Computed values

DFT-r2SCAN gives the fluorine-arsenic pair (F_C–As_Si) in 4H-silicon carbide (4H, q = 0, Si site with 4 C at 1.89–1.90 Å and C site with 4 Si at 1.89 Å) (remark: such values missed their lab check) an initial-state Si 2p core-level binding energy shift relative to the pristine crystal for an atom 2.2 Å from the defect center of 0.45 eV, an initial-state C 1s core-level binding energy shift relative to the pristine crystal for an atom 2.4 Å from the defect center of 0.49 eV, an initial-state Si 2p core-level binding energy shift relative to the pristine crystal for an atom 2.4 Å from the defect center of 0.79 eV, an initial-state Si 2p core-level binding energy shift relative to the pristine crystal for an atom 2.5 Å from the defect center of -0.36 eV, an initial-state C 1s core-level binding energy shift relative to the pristine crystal for an atom 2.7 Å from the defect center of 0.44 eV and an initial-state C 1s core-level binding energy shift relative to the pristine crystal for an atom 2.8 Å from the defect center of 0.18 eV.

DFT-r2SCAN predicts that the hydrogen-vacancy pair (H_i–V_O) in zircon-type hafnium silicate (charge state -3) (remark: such values missed their lab check; the frozen core may make Si's shifts 10 to 20% too large) has an initial-state Si 2p core-level binding energy shift relative to the pristine crystal for an atom 1.4 Å from the defect center of -2.33 eV and an initial-state Si 2p core-level binding energy shift relative to the pristine crystal for an atom 3.0 Å from the defect center of -0.71 eV.

DFT-r2SCAN predicts that La on Zr's site in ZrSiO4 (I41/amd) (charge -1) (remark: such values missed their lab check; the frozen core may make Si's shifts 10 to 20% too large) has an initial-state chemical shift of the Si 2p binding energy with respect to the defect-free host, averaged over 2 atoms located 3.1 Å from the center of the defect of -0.45 eV and an initial-state Si 2p core-level binding energy shift relative to the pristine crystal for an atom 3.7 Å from the defect center of -0.42 eV.